Q: What does HSE06 give for Pb4S2TeSe (space group Pm)?
A: The calculated E_gap is 0.7 eV.

Task: estimate the MACE-MPA-0 (machine-learned potential) result for ZnSnO3 (space group R32) (-2% biaxial strain in the (0001) plane).
Answer: strain energy 9.217 meV atom⁻¹ and average in-plane stress (σ_xx + σ_yy)/2 (tensile > 0) -6.336 GPa

Q: What does PBE give for Ti5HfCN5 (space group Cm) (+1% uniaxial strain along [100])?
A: The cell volume per atom is 10 A^3/atom.

Task: estimate the r2SCAN result for Mg2CdZn5O8 (space group Cm) (-1% biaxial strain in the (001) plane).
Answer: effective mass of electrons 0.24 mₑ

Task: estimate the PBEsol result for a 2D sheet of AlTaSe2Te2 (-1.5% uniaxial strain along a shortest lattice vector) (remark: doubtful).
Answer: strain energy 1.602 meV atom⁻¹

Q: What does PBEsol give for Al5In3P2As2Sb4 (space group Cm) (-0.8% biaxial strain in the (010) plane)?
A: The cell parameter a is 13.88 Å, the unit cell dimension b is 8.464 Å, the c lattice constant is 10.05 Å, the D_calc is 4.576 g/cm3, the mean distance to the closest neighbouring atom is 2.510 Å and the min. In–1NN distance is 2.539 Å.

Task: estimate the PBEsol result for Mg2SSe (space group P-4m2).
Answer: lowest zone-centre optic mode frequency (negative when imaginary) 96.65 cm^-1

Q: What does PBE give for manganosite (manganese(II) oxide) (remark: not the ground state)?
A: The density of electronic states g(E) within roughly 0.2 eV on either side of the Fermi level is 0.516 states/eV per atom, the mean Fermi speed is 4.256 10⁵ m/s, the spin polarization near the Fermi level is 32.44 % and the largest on-site spin moment is 4.091 μ_B.
Measurements on it find an ordered moment of 5 μB (for Mn, neutron diffraction).